Computed values

1. V_O near the a-SiO2/β-Ga2O3(-201) interface, 1.3 Å into the amorphous SiO2 from interface 2, at a site bonded to 2 Si: TASK (remark: one site in one model; shallow levels aren't counted) stable charge state at E_F = VBM of β-Ga2O3 2 e, stable charge with the Fermi level at the CBM of β-Ga2O3 0.00 e